Calculated properties

Task: estimate the PBE result for Zn<sub>4</sub>Te<sub>3</sub>S in P-43m ((001) biaxial strain, ε<sub>∥</sub> = -2.4%, ε<sub>⊥</sub> = 0).
Answer: harmonic mean of the directional hole effective masses 0.224 mₑ

Task: estimate the LAK result for Pb<sub>5</sub>S<sub>3</sub>Te<sub>2</sub> in I4/mmm ((110) biaxial strain, ε = +1.5%).
Answer: strain energy E<sub>s</sub> 4.423 meV atom⁻¹ and mean biaxial stress (tension positive) 1.391 GPa

Q: What does PBE give for Ti3VO8 in C2/m (+5.4% shear strain between [010] and [100])?
A: The magnetic moment per atom is 0.08 μ_B/atom.

Q: What does SevenNet-0 (machine-learned potential) give for TaNbO<sub>5</sub> in Pmm2 ((100) biaxial strain, ε<sub>∥</sub> = +2%, ε<sub>⊥</sub> = 0)?
A: The strain energy E<sub>s</sub> is 11.45 meV atom⁻¹ and the mean biaxial stress (tension positive) is 5.937 GPa.